DFT results

Formula	Symmetry	System	Functional	Remark	Result
Cu7Zn2	P-62m	-	GGA-PBEsol	without LO-TO splitting	ω_max(Γ) 254 1/cm
Ti4CoAg	P4/mmm	-	GGA-PBEsol	-	polycrystalline transverse sound velocity 3.084 km/s; elastic-constant Debye temperature T_D 414.2 K
ZrCoGe	Pnma	(100) face, 13.0 Å film	GGA-PBEsol	-	DOS within ~0.2 eV of E_F 0.768 states/eV per atom
La3SiC2O9F3	Amm2	-	r²SCAN	-	mean interatomic distance between silicon and its 3 nearest neighbouring atoms 1.557 Å
Cu2Si	P-62m	-	PET-MAD-S 1.6 (machine-learned potential)	-	C44 20.63 GPa; ν_VRH 0.366; longitudinal sound speed in the polycrystalline material 4.994 km/s; polycrystalline transverse sound velocity 2.294 km/s; elastic-constant Debye temperature T_D 336.4 K
Sr2Zn3	Cmce	(110) face, 9.9 Å film	GGA-PBEsol	-	DOS within ~0.2 eV of E_F 0.685 states/eV per atom
MgSc2SnO6	P-3m1	(10-10) face, 5.8 Å film	r²SCAN	-	CBM depth below vacuum 3.76 eV
Cd2Zn3HgS3Se3	Cm	-	r²SCAN	-	mean interatomic distance between mercury and its 4 nearest neighbouring atoms 2.602 Å; mean interatomic distance between zinc and its 4 nearest neighbouring atoms 2.416 Å
TiSn4S8Se2	C2/m	sheet, 2 layers	rev-vdW-DF2	-	CBM depth below vacuum 6.07 eV
Ti3AlC	Pm-3m	Mg substituting for Al, 1 in 8	vdW-DF3-opt2	-	DOS within ~0.4 eV of E_F 0.665 states/eV per atom
Fr2ZnCdSb2	Amm2	-	LC-ωPBE	-	volume 38.3 Å³ per atom
CuNi2Ag3Al2	Pmm2	-	HSE	-	DOS within ~0.4 eV of E_F 0.308 states/eV per atom; Cu3Ag3Al2–Ni3Ag3Al2 mixing energy (Pmm2 endmembers as reference) -12.47 meV per atom
molybdenum hemicarbide	P-31m	magnesium substitutional on molybdenum (Mg(Mo)), 1 in 18	HSEsol	-	DOS within ~0.4 eV of E_F 0.420 states/eV per atom
Sr2Pd4Sn3As	P-4m2	Ag substituting for Pd (site 3 of 3), 1 in 16	HSE	-	DOS within ~0.4 eV of E_F 0.384 states/eV per atom
Zn7Al	C2/m	neutral zinc vacancy (V(Zn)) (next to 4 Al and 8 Zn), 32-atom cell	r²SCAN	-	DOS within ~0.4 eV of E_F 0.306 states/eV per atom
IrWO5	Pm	-	r²SCAN	-	DOS within ~0.4 eV of E_F 0.246 states/eV per atom